Calculated properties

crystal & method & remark & standard deviation over sites beside voids of the lowest single-hop barrier (charge 0, N2 moves to another place) [eV] \\
\hline
single N2 molecule in an interstitial position in amorphous In2O3 & r2SCAN meta-GGA & a learned potential made the glass; not checked against measurements; a lower hop is often missed; one hop doesn't show how mobile it is; the sites that gave a value needn't be typical & 0.53 \\
an interstitial N2 molecule in amorphous In-Ga-Zn oxide (In:Ga:Zn = 1:2:1) & r2SCAN meta-GGA & a learned potential made the glass; not checked against measurements; a lower hop is often missed; one hop doesn't show how mobile it is & 0.85 \\